Within RPBE on rescaled r²SCAN geometries, a freestanding (101̄0) thin film (t = 1.19 nm) of hexagonal Os (P6₃/mmc, no. 194) (10 atomic layers, Os termination top and bottom, bulk-truncated d_12 = 0.79 Å) (remark: functionals differ widely on its moments) is found to have a max. site magnetic moment of 0.11 μ_B, a lowest signed atom-resolved magnetic moment (positive along the largest moment) of 0.00 μ_B and a sum of local magnetic moments per 10-atom cell of 0.22 μ_B.
Within r²SCAN, a freestanding (010) thin film (t = 0.18 nm) of orthorhombic Ni₂Si (Pnma, no. 62) (1 atom thick, at 300 K, current in the [001] direction) (remark: not checked against measurements; magnetic here, unlike the bulk, perhaps spuriously) is found to have a Sharvin conductance per unit width with E_F shifted by -0.2 eV of 2.32 G₀/nm, a Sharvin conductance per unit width with E_F shifted by -0.1 eV of 2.17 G₀/nm, a Sharvin conductance per unit width with E_F shifted by +0.1 eV of 1.94 G₀/nm and a Sharvin conductance per unit width with E_F shifted by +0.2 eV of 1.89 G₀/nm.
A C atom (bonded to H, 2 C and Mg; one of 5 alike) of intact adsorbed MgCp2 on clean NiSi(010) (Pnma setting, b the shortest axis) (adsorption density 0.89 nm⁻²) was studied in RPBE ΔSCF on r²SCAN+rVV10 geometries (remark: its lab check passed, but had no case like this; the thin slab distorts; the surface is metastable, as it has a lower form; partly dissociated, with a bond stretched by over 18%; at best metastable, as a reacted form is lower; a charge-transfer final state, so the main line may lie higher), where its carbon 1s electron binding energy below the Fermi level after calibration against a single experimental peak equals 284.35 eV.
an unsupported 6-cation-layer ZrO₂ (110) slab cleaved from the tetragonal P42/nmc phase (3.6 × 3.6 × 5.2 Å cell setting, 2×1 lateral supercell, adsorbate-free, no symmetry breaking allowed) was studied in r²SCAN+rVV10 (remark: not checked against measurements), where its polymorph energy of the bulk from which the slab was cut, measured from the monoclinic (P21/c) bulk equals 60.9 meV per cation.
Within B3LYP-D4/C-PCM, the fourth intermediate in the aqueous cleavage of the Zr-O bond of ZrF3-OZr(OH)3 (a cluster model of ZrO2) by H2O2 (keeping its O-O bond) (3 further explicit waters, etchant at 1 mol/L, a path on which the metal first binds the new group; at this point: with the bond whole and a new group other than water on the metal) is found to have a Zr(central)–O(leaving) bond length of 2.379 Å.
Within r²SCAN, GaAs:Se (F-43m, [Se] = 1.4×10²¹ cm⁻³, 6.25% of the As sublattice) (regularly spaced neutral dopants, constrained to the pristine r2SCAN cell, no SO coupling) (remark: the same calculation in HSE06 missed its lab check; the sampled k-points may miss some valleys) is found to have a m*_e,opt of 0.240 m_0 and an ω_p (unscreened) of 2.81 eV.
A Si atom (in C2H8NSi; bonded to 2 H and N, and to O of the surface) of reacted SiH3(NMe2) (split into C2H8NSi (on O and Zn) and H (on Ga)) on clean surface of InGaZnO₄ in the amorphous phase (adsorption density 0.86 nm⁻²) was studied in r²SCAN ΔSCF on r²SCAN+rVV10 geometries (remark: its lab check passed, but had no case like this; one small patch, and a learned potential made the glass; other products may be lower), where its Si 2p3/2 core-level binding energy (CLBE, from the surface's pre-adsorption vacuum level, aligned to one measured peak) equals 107.51 eV.
Within scalar-relativistic r²SCAN, a pair of neutral Cl and V atoms in vacuum (lowest electronic state found, unrestricted calculation) is found to have a ⟨S²⟩(R = 1.1 Å) of 12, a ⟨S²⟩(R = 1.2 Å) of 1.00, a ⟨S²⟩(R = 1.3 Å) of 1.00, a ⟨S²⟩(R = 1.4 Å) of 1.00, a ⟨S²⟩(R = 1.5 Å) of 6.01 and a ⟨S²⟩(R = 1.6 Å) of 6.02.